Computed values

With rev-vdW-DF2, we obtain for BiF4Tl (P2_1/m) a volume of 18 Å³/atom.